Calculated properties

According to r2SCAN+rVV10, the initially bare hexagonal La₂O₃(0001) surface with 2 Cl in place of each of 0.8 O per nm² (1.20 nm² cell) has a valence band maximum of the slab's upper half relative to vacuum of -6.32 eV and a CBM of the slab's upper half vs. vacuum of -2.06 eV.